Computed values

With rev-vdW-DF2//r²SCAN+rVV10, we obtain for the reaction O-SiHCl2* + H → O-SiCl2* + H2 (hydrogen abstraction by a radical; following O-H* + SiHCl3 → O-SiHCl2* + HCl; the grafted Si is bonded to one O of the surface) on hydroxylated α-cristobalite SiO2(101) (single silanols, 4.9 OH/nm²) (1.63 nm² cell) (remark: not checked against measurements) an activation energy Ea measured from the adsorbed state of -0.01 eV, a transition state energy ETS referenced to the non-interacting reactants of -0.03 eV, an Ea,rev (from adsorbed products) of 0.79 eV and an overall energy barrier including desorption (largest rise from any state to a subsequent one) of 0.08 eV.